DFT results

formula  symmetry  theory  modulus of rigidity (G) [GPa]  elastic modulus [GPa]
monoclinic Pd$_{3}$Te$_{4}$  C2/m, monoclinic  r²SCAN+rVV10  26  70